Calculated properties

Formula; Case; Method; Remark; Result
hydrogen-occupied oxygen vacancy (one H) in a-In-Ga-Zn-O, metal atomic ratio In:Ga:Zn = 1:1:4; per-site values, averaged; HSE06; "a learned potential made the glass; not checked against measurements; leaves out levels buried in the valence band, so may be too shallow; some of its traps are shallow in r2SCAN, and may ionise in a larger cell"; occupied KS defect level relative to the CBM, charge state -1 -0.74 eV
an O vacancy in amorphous Ga2O3; mean over sites; DD-PBE0; "a learned potential made the glass; may be too deep; leaves out levels buried in the valence band, so may be too shallow"; occupied KS defect level relative to the CBM, charge state 0 -3.61 eV
an O vacancy holding one H in amorphous In-Ga-Zn oxide (In:Ga:Zn = 2:1:3); mean over sites; HSE06; "a learned potential made the glass; not checked against measurements; leaves out levels buried in the valence band, so may be too shallow; some of its traps are shallow in r2SCAN, and may ionise in a larger cell"; occupied KS defect level relative to the CBM, charge state -1 -0.64 eV
vacant O site in amorphous Ga–Zn oxide (Ga:Zn = 1:5); 6 sites averaged, 1 Ga and 2 Zn around the O site; HSE06; "a learned potential made the glass; probably too shallow; leaves out levels buried in the valence band"; occupied KS defect level relative to the CBM, charge state 0 -1.65 eV
a-In-Ga-Zn-O (In:Ga:Zn = 3:1:1) containing an H_i defect; per-site values, averaged; HSE06 (relaxed in HSE06); "a learned potential made the glass; not checked against measurements; leaves out levels buried in the valence band, so may be too shallow; some of its traps are shallow in r2SCAN, and may ionise in a larger cell"; filled Kohn-Sham defect level relative to the conduction band minimum (charge -1, as a hydroxyl beside two trapped electrons) -0.86 eV
V_O in a-In-Ga-Zn-O (In:Ga:Zn = 5:1:3); mean for 4 oxygen sites, each surrounded by 2 In, 1 Ga and 1 Zn; HSE06; "a learned potential made the glass; probably too shallow; leaves out levels buried in the valence band; some of its traps are shallow in r2SCAN, and may ionise in a larger cell"; occupied KS defect level relative to the CBM, charge state 0 -1.07 eV
interstitial H in amorphous In-Ga-Zn oxide (In:Ga:Zn = 1:4:1); mean over sites; HISS; "a learned potential made the glass; not checked against measurements; leaves out levels buried in the valence band, so may be too shallow; some of its traps are shallow in r2SCAN, and may ionise in a larger cell"; filled Kohn-Sham defect level relative to the conduction band minimum (charge -1, as a hydroxyl beside two trapped electrons) -1.89 eV
hydrogen-occupied oxygen vacancy (one H) in a-In-Ga-Zn-O, metal atomic ratio In:Ga:Zn = 2:1:2; per-site values, averaged; HSE06; "a learned potential made the glass; not checked against measurements; leaves out levels buried in the valence band, so may be too shallow; some of its traps are shallow in r2SCAN, and may ionise in a larger cell"; occupied KS defect level relative to the CBM, charge state -1 -0.78 eV
hydrogen-occupied oxygen vacancy (one H) in a-In-Ga-Zn-O, metal atomic ratio In:Ga:Zn = 4:2:3; mean over 3 sites with 1 In + 1 Ga + 2 Zn around the site; HSE06; "a learned potential made the glass; not checked against measurements; leaves out levels buried in the valence band; some of its traps are shallow in r2SCAN, and may ionise in a larger cell"; occupied KS defect level relative to the CBM, charge state -1 -0.71 eV
hydrogen interstitial (H_i) in low-density amorphous InGaZnO4, density 5.53 g/cc; per-site values, averaged; HSE06; "a learned potential made the glass; not checked against measurements; leaves out levels buried in the valence band, so may be too shallow; some of its traps are shallow in r2SCAN, and may ionise in a larger cell"; filled Kohn-Sham defect level relative to the conduction band minimum (charge -1, as a hydroxyl beside two trapped electrons) -1.02 eV
an O vacancy in amorphous Ga-Zn oxide (Ga:Zn = 1:2); mean over 4 sites with 2 Ga + 1 Zn around the O site; HSE06; "a learned potential made the glass; probably too shallow; leaves out levels buried in the valence band"; occupied KS defect level relative to the CBM, charge state 0 -2.07 eV
a-In-Ga-Zn-O (In:Ga:Zn = 3:1:2) containing an H_i defect; per-site values, averaged; r2SCAN; "a learned potential made the glass; not checked against measurements; leaves out levels buried in the valence band, so may be too shallow; some of its traps are shallow in r2SCAN, and may ionise in a larger cell"; filled Kohn-Sham defect level relative to the conduction band minimum (charge -1, as a hydroxyl beside two trapped electrons) -0.08 eV
interstitial H in amorphous In-Ga-Zn oxide (In:Ga:Zn = 1:3:2); mean over sites; HSE06 (relaxed in HSE06); "a learned potential made the glass; not checked against measurements; leaves out levels buried in the valence band, so may be too shallow; some of its traps are shallow in r2SCAN, and may ionise in a larger cell"; filled Kohn-Sham defect level relative to the conduction band minimum (charge -1, as a hydroxyl beside two trapped electrons) -1.35 eV
interstitial H in non-crystalline Ga-Zn oxide of metal ratio Ga:Zn = 1:1; per-site values, averaged; HSE06; "a learned potential made the glass; not checked against measurements; leaves out levels buried in the valence band, so may be too shallow; some of its traps are shallow in r2SCAN, and may ionise in a larger cell"; filled Kohn-Sham defect level relative to the conduction band minimum (charge -1, as a hydroxyl beside two trapped electrons) -1.65 eV
an O vacancy in amorphous In-Zn oxide (In:Zn = 5:1); mean over sites; HISS; "a learned potential made the glass; leaves out levels buried in the valence band, so may be too shallow; some of its traps are shallow in r2SCAN, and may ionise in a larger cell"; occupied KS defect level relative to the CBM, charge state 0 -1.11 eV
interstitial H in amorphous In-Ga oxide (In:Ga = 3:1); mean over sites; HSE06; "a learned potential made the glass; not checked against measurements; leaves out levels buried in the valence band, so may be too shallow; some of its traps are shallow in r2SCAN, and may ionise in a larger cell"; filled Kohn-Sham defect level relative to the conduction band minimum (charge -1, as a hydroxyl beside two trapped electrons) -0.66 eV